Q: What does r2SCAN meta-GGA give for monoclinic CdCu2S3SiTe (space group Cm, No. 8)?
A: The per-axis u_rms of Si at T = 0 K is 4.8 pm, the per-axis u_rms of Si at T = 300 K is 8.8 pm, the per-axis u_rms of S at T = 0 K is 5.1 pm, the per-axis u_rms of S at T = 300 K is 9.9 pm, the per-axis u_rms of Cu at T = 0 K is 5.5 pm and the per-axis u_rms of Cu at T = 300 K is 13.5 pm.

Task: estimate the r2SCAN meta-GGA result for tetragonal AuInSe2 (space group P-42_1m, No. 113).
Answer: per-axis u_rms of Se at T = 0 K 4.6 pm, per-axis u_rms of Se at T = 300 K 13.7 pm, per-axis u_rms of In at T = 0 K 4.5 pm, per-axis u_rms of In at T = 300 K 14.3 pm, per-axis u_rms of Au at T = 0 K 4.3 pm and per-axis u_rms of Au at T = 300 K 15.0 pm

Task: estimate the r2SCAN meta-GGA result for tetragonal Al2GeN4Zn (space group I-42m, No. 121).
Answer: per-axis u_rms of N at T = 0 K 4.8 pm, per-axis u_rms of N at T = 300 K 6.0 pm, per-axis u_rms of Al at T = 0 K 4.2 pm, per-axis u_rms of Al at T = 300 K 5.6 pm, per-axis u_rms of Zn at T = 0 K 3.9 pm and per-axis u_rms of Zn at T = 300 K 6.5 pm

Task: estimate the r2SCAN meta-GGA result for RhAsS (space group Pca21).
Answer: per-axis u_rms of S at T = 0 K 4.2 pm, per-axis u_rms of S at T = 300 K 6.0 pm, per-axis u_rms of As at T = 0 K 3.4 pm, per-axis u_rms of As at T = 300 K 5.7 pm, per-axis u_rms of Rh at T = 0 K 3.0 pm and per-axis u_rms of Rh at T = 300 K 5.3 pm

Task: estimate the r2SCAN meta-GGA result for tetragonal BeCdP4Sn2 (space group I-4, No. 82).
Answer: per-axis u_rms of Be at T = 0 K 7.0 pm, per-axis u_rms of Be at T = 300 K 10.0 pm, per-axis u_rms of P at T = 0 K 4.9 pm, per-axis u_rms of P at T = 300 K 8.7 pm, per-axis u_rms of Cd at T = 0 K 4.3 pm and per-axis u_rms of Cd at T = 300 K 10.5 pm

Q: What does r2SCAN meta-GGA give for wurtzite-stannite CdCu2S4Si?
A: The per-axis u_rms of Si at T = 0 K is 4.7 pm, the per-axis u_rms of Si at T = 300 K is 8.4 pm, the per-axis u_rms of S at T = 0 K is 5.0 pm, the per-axis u_rms of S at T = 300 K is 9.4 pm, the per-axis u_rms of Cu at T = 0 K is 5.4 pm and the per-axis u_rms of Cu at T = 300 K is 12.4 pm.

Task: estimate the r2SCAN meta-GGA result for tetragonal Ag2BGaS4 (space group I-4, No. 82).
Answer: per-axis u_rms of B at T = 0 K 6.0 pm, per-axis u_rms of B at T = 300 K 9.4 pm, per-axis u_rms of S at T = 0 K 5.1 pm, per-axis u_rms of S at T = 300 K 10.3 pm, per-axis u_rms of Ga at T = 0 K 4.3 pm and per-axis u_rms of Ga at T = 300 K 9.7 pm

Task: estimate the r2SCAN meta-GGA result for tetragonal ordered Mg0.5Cd0.5SiAs2 (space group I-4, No. 82).
Answer: per-axis u_rms of Cd at T = 0 K 4.5 pm and per-axis u_rms of Cd at T = 300 K 12.0 pm

Q: What does r2SCAN meta-GGA give for triclinic BaP10Si7 (space group P1, No. 1)?
A: The per-axis u_rms of Si at T = 0 K is 4.9 pm, the per-axis u_rms of Si at T = 300 K is 8.2 pm, the per-axis u_rms of P at T = 0 K is 5.0 pm, the per-axis u_rms of P at T = 300 K is 8.5 pm, the per-axis u_rms of Ba at T = 0 K is 4.5 pm and the per-axis u_rms of Ba at T = 300 K is 12.1 pm.

Task: estimate the r2SCAN meta-GGA result for SrSiO3 (space group P-1).
Answer: per-axis u_rms of O at T = 0 K 5.8 pm, per-axis u_rms of O at T = 300 K 9.9 pm, per-axis u_rms of Si at T = 0 K 4.3 pm, per-axis u_rms of Si at T = 300 K 8.0 pm, per-axis u_rms of Sr at T = 0 K 4.2 pm and per-axis u_rms of Sr at T = 300 K 9.4 pm

Q: What does r2SCAN meta-GGA give for triclinic Ag3Cu3P2S8 (space group P1, No. 1)?
A: The per-axis u_rms of Ag at T = 0 K is 5.4 pm and the per-axis u_rms of Ag at T = 300 K is 16.4 pm.

Task: estimate the r2SCAN meta-GGA result for cubic AlBa2O6Sb (space group Fm-3m, No. 225).
Answer: per-axis u_rms of O at T = 0 K 5.4 pm, per-axis u_rms of O at T = 300 K 7.2 pm, per-axis u_rms of Al at T = 0 K 4.6 pm, per-axis u_rms of Al at T = 300 K 6.5 pm, per-axis u_rms of Sb at T = 0 K 2.7 pm and per-axis u_rms of Sb at T = 300 K 4.7 pm

Q: What does r2SCAN meta-GGA give for α-rhombohedral B?
A: The per-axis u_rms of B at T = 0 K is 5.0 pm and the per-axis u_rms of B at T = 300 K is 5.7 pm.

Task: estimate the r2SCAN meta-GGA result for scheelite-type O4VY.
Answer: per-axis u_rms of O at T = 0 K 5.7 pm, per-axis u_rms of O at T = 300 K 8.3 pm, per-axis u_rms of V at T = 0 K 3.7 pm, per-axis u_rms of V at T = 300 K 6.3 pm, per-axis u_rms of Y at T = 0 K 3.5 pm and per-axis u_rms of Y at T = 300 K 6.6 pm

Task: estimate the r2SCAN meta-GGA result for β-NOTa (space group P2_1/c, No. 14).
Answer: per-axis u_rms of N at T = 0 K 4.7 pm, per-axis u_rms of N at T = 300 K 5.8 pm, per-axis u_rms of O at T = 0 K 5.1 pm, per-axis u_rms of O at T = 300 K 6.7 pm, per-axis u_rms of Ta at T = 0 K 2.4 pm and per-axis u_rms of Ta at T = 300 K 4.5 pm

Q: What does r2SCAN meta-GGA give for corundum-type Mg4Nb2O9?
A: The per-axis u_rms of O at T = 0 K is 5.3 pm, the per-axis u_rms of O at T = 300 K is 7.3 pm, the per-axis u_rms of Mg at T = 0 K is 5.0 pm, the per-axis u_rms of Mg at T = 300 K is 7.4 pm, the per-axis u_rms of Nb at T = 0 K is 3.2 pm and the per-axis u_rms of Nb at T = 300 K is 6.0 pm.